First-principles data

1. TaTe4 in P4/mcc: r2SCAN+rVV10 per cent change in a-axis length for a unit-cell volume change of 1 per cent 0.34, percent change in lattice parameter c per 1% change in volume 0.32
2. YbMg2 in P63/mmc: r2SCAN electron-phonon resistivity at 300 K 13 μΩ·cm
3. SnGe2F8 in C2/m, holes: HSE06 + SOC Seebeck coefficient at 300 K and a carrier concentration of 1e+18 cm⁻³ 718 uV/K, Seebeck coefficient at 300 K and a carrier concentration of 1e+19 cm⁻³ 520 uV/K, Seebeck coefficient at 300 K and a carrier concentration of 1e+20 cm⁻³ 323 uV/K, Seebeck coefficient at 300 K and a carrier concentration of 1e+21 cm⁻³ 136 uV/K
4. Na4P2S6 in C2/m, holes: r2SCAN + SOC peak τ-scaled power factor σS²/τ at 300 K 10 ×10¹⁰ W/(m K² s), peak τ-scaled power factor σS²/τ at 600 K 20 ×10¹⁰ W/(m K² s), peak τ-scaled power factor σS²/τ at 900 K 26 ×10¹⁰ W/(m K² s)
5. Co6GaAl5 in Cmmm: r2SCAN one-dimensional rms displacement of Co atoms at 298 K 0.058 Å, one-dimensional rms displacement of Ga atoms at 298 K 0.060 Å, one-dimensional rms displacement of Al atoms at 298 K 0.062 Å
6. Ru3Sn7 in Im-3m, Ru 3d core level, reference: ruthenium, in space group 194: r2SCAN binding energy with respect to EF 278.94 eV, XPS chemical shift -1.06 eV, initial-state core-level shift -1.33 eV, final-state relaxation component of ΔBE 0.27 eV
7. La3ZnAlS7 in P63: r2SCAN (remark: signs depend on the cell's orientation) electronic part of the linear electro-optic coefficient r33 -0.14 pm/V, electronic part of the linear electro-optic coefficient r13 0.28 pm/V, electronic part of the linear electro-optic coefficient r51 0.30 pm/V, electronic part of the linear electro-optic coefficient r41 0.00 pm/V
8. LaRuGe3 in I4mm: r2SCAN superconducting gap parameter Δ 0.024 meV, λL 58 nm, SC coherence length (ξ) 3600 nm, electronic specific heat coefficient γ including electron-phonon enhancement 6.3 mJ/(K² mol of formula units), N(EF) for both spins 0.39 per eV per atom, plasma energy ħω_p 4.0 eV
9. RbH2Cl3 in C2/c: r2SCAN average vibrational frequency of the rubidium atoms 58 1/cm, average vibrational frequency of the hydrogen atoms 1048 1/cm, average vibrational frequency of the chlorine atoms 118 1/cm
10. orthorhombic zinc germanium nitride in Pna21: r2SCAN longitudinal piezoelectric e constant maximised over direction 0.66 C/m², largest longitudinal piezoelectric charge coefficient 2.4 pC/N, maximum shear piezoelectric response d_shear 3.7 pC/N, unsigned hydrostatic piezo coefficient dh 0.4 pC/N, maximum longitudinal piezoelectric voltage coefficient g33* 25.3 mV m/N, highest thickness coupling coefficient k_t² 1.2 %
11. Nb2C in P-3m1: r2SCAN energy below which phonons contribute half of the electrical resistivity at 77 K 20 meV
12. C14H8Ag2N8 in P-1, holes: HSE06 + SOC Seebeck coefficient at 600 K and a carrier concentration of 1e+18 cm⁻³ 766 uV/K, Seebeck coefficient at 600 K and a carrier concentration of 1e+19 cm⁻³ 567 uV/K, Seebeck coefficient at 600 K and a carrier concentration of 1e+20 cm⁻³ 369 uV/K, Seebeck coefficient at 600 K and a carrier concentration of 1e+21 cm⁻³ 168 uV/K
13. CsAs4F13 in I-4, holes: r2SCAN + SOC (remark: The holes are so heavy that they may hop rather than move in bands, which the calculation assumes) peak τ-scaled power factor σS²/τ at 300 K 6.5 ×10¹⁰ W/(m K² s), peak τ-scaled power factor σS²/τ at 600 K 7.9 ×10¹⁰ W/(m K² s), peak τ-scaled power factor σS²/τ at 900 K 9.2 ×10¹⁰ W/(m K² s)
14. YbCdGe in P-62m: r2SCAN + SOC (remark: The undoped crystal's own electrons and holes change the coefficient by 10 μV/K or more up to 10²¹ per cm³ at 300 K, up to 10²¹ at 600 K and up to 10²¹ at 900 K, and the second set's often at heavier doping and lower temperature too. Those values, of which some even have their sign reversed, hang on the overlap, and on giving electrons and holes the same relaxation time. r2SCAN can close a real gap) intrinsic a-axis thermopower at 300 K -128 uV/K, intrinsic a-axis thermopower at 600 K -138 uV/K, intrinsic a-axis thermopower at 900 K -107 uV/K, intrinsic Scc(300 K) -90 uV/K, intrinsic Scc(600 K) -117 uV/K, intrinsic Scc(900 K) -93 uV/K
15. Ge2Sb2S5 in P-3m1: r2SCAN + SOC (remark: The undoped crystal's own electrons and holes change the coefficient by 10 μV/K or more up to 10²⁰ per cm³ at 300 K, up to 10²⁰ at 600 K and up to 10²¹ at 900 K, and the second set's often at heavier doping and lower temperature too. Those values, of which some even have their sign reversed, hang on the overlap, and on giving electrons and holes the same relaxation time. r2SCAN can close a real gap. HSE06 gives these bands a gap of 0.07 eV) intrinsic σ/τ along the a axis at 300 K 10 ×10¹⁸ per Ω m s, intrinsic σ/τ along the a axis at 600 K 16 ×10¹⁸ per Ω m s, intrinsic σ/τ along the a axis at 900 K 21 ×10¹⁸ per Ω m s, σcc/τ at zero doping and T = 300 K 6.4 ×10¹⁸ per Ω m s, σcc/τ at zero doping and T = 600 K 7.2 ×10¹⁸ per Ω m s, σcc/τ at zero doping and T = 900 K 7.7 ×10¹⁸ per Ω m s
16. La2CuSnO6 in P21/m, at 600 K: r2SCAN median phonon mean free path for heat conduction 15 nm, median phonon group velocity (heat-carrying modes) 2.6 km/s, median τph (heat carriers) 5.1 ps
17. Sr2YSbO6 in P21/c, conduction electrons: HSE06 + SOC peak τ-scaled power factor σS²/τ at 300 K 6.8 ×10¹⁰ W/(m K² s), peak τ-scaled power factor σS²/τ at 600 K 23 ×10¹⁰ W/(m K² s), peak τ-scaled power factor σS²/τ at 900 K 42 ×10¹⁰ W/(m K² s)
18. ordered W0.75Mo0.25S2 in P-6m2: r2SCAN no 3.682, n (E ∥ c) 2.349
19. YNi4As2 in P42/mnm: r2SCAN highest lattice vibrational frequency 282 1/cm, mean vibrational frequency 176 1/cm, Debye temperature from the mean lattice vibrational frequency 337 K, maximum phonon gap width Δω_max 0 1/cm, energy of zero-point lattice vibrations 32.7 meV/atom, cv at 298 K 0.346 J/(g K)
20. Cu2ZrTeSeS in C2/m: r2SCAN √⟨u_a²⟩ of Cu at 298 K 0.121 Å, rms displacement of Cu along the b axis at 298 K 0.119 Å, r.m.s. amplitude of thermal vibration of Cu along the c-axis at T = 298 K 0.121 Å, √⟨u_a²⟩ of Zr at 298 K 0.090 Å, rms displacement of Zr along the b axis at 298 K 0.091 Å, r.m.s. amplitude of thermal vibration of Zr along the c-axis at T = 298 K 0.098 Å
21. cesium tetrachloroplatinate in P4/mmm, 300 K: r2SCAN+rVV10 frequency ω at which the normalized cumulative κL of 100 nm grains reaches 50% 26 1/cm, frequency ω at which the normalized cumulative κL of 100 nm grains reaches 90% 52 1/cm
22. ordered WSe0.5S1.5 in Pm, conduction electrons: r2SCAN + SOC (remark: The undoped crystal's own electrons and holes change the coefficient by 10 μV/K or more up to 10¹⁸ per cm³ at 900 K, and the second set's often at heavier doping and lower temperature too. Those values hang on the gap, and on giving electrons and holes the same relaxation time. r2SCAN usually makes a gap too narrow. HSE06 gives these bands a gap of 1.39 eV) Seebeck coefficient at 300 K and a carrier concentration of 1e+18 cm⁻³ -506 uV/K, Seebeck coefficient at 300 K and a carrier concentration of 1e+19 cm⁻³ -312 uV/K, Seebeck coefficient at 300 K and a carrier concentration of 1e+20 cm⁻³ -141 uV/K, Seebeck coefficient at 300 K and a carrier concentration of 1e+21 cm⁻³ -69 uV/K
23. AgGaSiS4 in I-4: r2SCAN NLO coefficient d_powder 16.5 pm/V, max. d_SHG (all polarizations parallel) 22.5 pm/V, Miller coefficient 0.186 pm/V
24. CuScSe2 in C2/m: r2SCAN √⟨u_a²⟩ of Se at 298 K 0.087 Å, rms displacement of Se along the b axis at 298 K 0.090 Å, r.m.s. amplitude of thermal vibration of Se along the c-axis at T = 298 K 0.090 Å